Simulation summary

ZrSnSSe3 (Cm), +1.6% biaxial (100) strain at constant perpendicular cell length / v2-sregTM / DOS near EF (about ±0.2 eV) 0.177 states/eV per atom
Sn4Te3Se (Pm-3m) / PBEsol / cell parameter a 6.189 Å / ρ 6.561 g/cm3 / nearest-neighbor distance averaged over all atoms 3.094 Å
WPd6Au2 (C2/m) / SOGGA / theoretical bandgap energy 0.00 eV
ZrTiV3Fe (R3m) / HSE03 / DOS near EF (about ±0.2 eV) 0.731 states/eV per atom